- GeSi7 (Amm2), neutral Si vacancy (site 3 of 5), 32-atom cell, Si-rich: DFT-LDA (remark: doubtful: it includes the strain energy of another functional's geometry) E_form 3.28 eV
- Ni20B6Sn3 (Fm-3m), neutral B vacancy, 29-atom cell, from the pure elements: GGA-PBEsol (remark: doubtful) E_form 1.95 eV
- AlBiFe2O6 (R3, No. 146), neutral vacancy on the bismuth sublattice, 40 atoms per supercell, pure elements as reference: GGA-PBE (remark: doubtful) E_form 1.75 eV
- GaInO6Sc2 (Cm, No. 8), neutral vacancy on the oxygen sublattice (next to 2 Ga), 30 atoms per supercell, pure elements as reference: r2SCAN meta-GGA E_form 5.27 eV
- AsBInP (P3m1, No. 156), neutral arsenic antisite on the phosphorus site, 36 atoms per supercell, pure elements as reference: GGA-PBEsol E_form 0.55 eV
- C16 Al2Cu, neutral vacancy on the aluminum sublattice, Cu-rich limit, 24-atom supercell: GGA-PBE E_form 1.08 eV
- AlGaO3 (R-3, No. 148), neutral vacancy on the gallium sublattice, 40 atoms per supercell, pure elements as reference: MACE-MPA-0+D3(BJ) (machine-learned potential) E_form 9.38 eV
- N3NbTaV (P3, No. 143), neutral vanadium antisite on the tantalum site, 36 atoms per supercell, pure elements as reference: GGA-PBEsol E_form 0.50 eV
- CdPt2Sn (P-6m2, No. 187), neutral vacancy on the tin sublattice, 32 atoms per supercell, pure elements as reference: LAK (remark: doubtful: it includes the strain energy of another functional's geometry) E_form 1.91 eV
- S2Sn, neutral vacancy on the sulfur sublattice in a sheet, Sn-rich limit, 36-atom supercell: PET-OMat-S (machine-learned potential) E_form 0.98 eV
- As3Ga6PSb2 (P1, No. 1), neutral vacancy on the gallium sublattice (next to 1 As, 2 P and 1 Sb), 24 atoms per supercell, pure elements as reference: GGA-PBE (remark: doubtful) E_form 2.61 eV
- CNTa4 (P-3m1, No. 164), neutral vacancy on the carbon sublattice, 24 atoms per supercell, pure elements as reference: GGA-PBEsol E_form 3.05 eV